First-principles data

Task: estimate the DFT (r2SCAN) result for Sn3Zr5P (space group P6_3/mcm).
Answer: D_calc 7.34 g/cm³, energy relative to the most stable decomposition products -72 meV atom⁻¹, cohesive energy 5.55 eV atom⁻¹ and N(EF) 0.42 per eV per atom

Task: estimate the DFT (r2SCAN) result for ZrCaGeO5 (space group P-1).
Answer: D_calc 4.43 g/cm³, energy relative to the most stable decomposition products 10 meV atom⁻¹ and cohesive energy 6.21 eV atom⁻¹

Task: estimate the DFT (r2SCAN) result for Ti2CN (space group Imma).
Answer: D_calc 5.17 g/cm³, energy relative to the most stable decomposition products 6 meV atom⁻¹, cohesive energy 6.94 eV atom⁻¹ and N(EF) 0.30 per eV per atom

Task: estimate the DFT (r2SCAN) result for Pd3CoSc4 (space group Im-3m).
Answer: D_calc 6.64 g/cm³, energy relative to the most stable decomposition products 18 meV atom⁻¹, cohesive energy 4.89 eV atom⁻¹ and N(EF) 0.50 per eV per atom

Experimentally, Sr3B2N4 (α, cubic, Im-3m) has a density of 3.8 g/cm³ (calculated from X-ray cell).
Q: What does r2SCAN+rVV10 give for Sr3B2N4 (space group Pm-3m)?
A: The D_calc is 3.85 g/cm³, the energy relative to the most stable decomposition products is 9 meV atom⁻¹ and the cohesive energy is 5.50 eV atom⁻¹.

Task: estimate the DFT (r2SCAN) result for AlMg2AsN4 (space group Pmn2_1).
Answer: D_calc 3.72 g/cm³, energy relative to the most stable decomposition products 20 meV atom⁻¹ and cohesive energy 4.51 eV atom⁻¹

Q: What does DFT (r2SCAN) give for Mg5CdS6 (space group C2/m)?
A: The D_calc is 3.26 g/cm³, the energy relative to the most stable decomposition products is 26 meV atom⁻¹ and the cohesive energy is 3.79 eV atom⁻¹.

Experimentally, AlB2 (P6/mmm) has a density of 3.19 g/cm³ (hexagonal, X-ray).
Task: estimate the r2SCAN+rVV10 result for AlB2 (aluminum diboride) (space group P6/mmm).
Answer: D_calc 3.19 g/cm³, energy relative to the most stable decomposition products 16 meV atom⁻¹, cohesive energy 5.50 eV atom⁻¹ and N(EF) 0.12 per eV per atom

Task: estimate the DFT (r2SCAN) result for MgBaTe2 (space group Pnma).
Answer: D_calc 4.88 g/cm³, energy relative to the most stable decomposition products 48 meV atom⁻¹ and cohesive energy 3.62 eV atom⁻¹

Q: What does DFT (r2SCAN) give for Co4ThYB4 (space group P4/mmm)?
A: The D_calc is 8.18 g/cm³, the energy relative to the most stable decomposition products is 0 meV atom⁻¹, the cohesive energy is 5.88 eV atom⁻¹ and the N(EF) is 0.29 per eV per atom.

Q: What does DFT (r2SCAN) give for ZnZr2Hf (space group Cmcm)?
A: The D_calc is 8.49 g/cm³, the energy relative to the most stable decomposition products is 82 meV atom⁻¹, the cohesive energy is 4.89 eV atom⁻¹ and the N(EF) is 1.14 per eV per atom.

Q: What does DFT (r2SCAN) give for MoInO3 (space group P-1)?
A: The D_calc is 6.87 g/cm³, the energy relative to the most stable decomposition products is 223 meV atom⁻¹ and the cohesive energy is 4.97 eV atom⁻¹.